Computed values

PbSnSe2 (space group P4/nmm), (001) surface, 12.1 Å film
functional: DFT (r2SCAN)
remark: doubtful: it includes the strain energy of another functional's geometry
surface energy σ: 0.18 J/m^2

PbTe₃ (space group P4/nmm), point defect Cl_Te (next to 6 Te), 1 in every 24 substituted
functional: DFT-PBEsol
mean density of states in a window of roughly ±0.4 eV centred on E_F: 0.438 states/eV per atom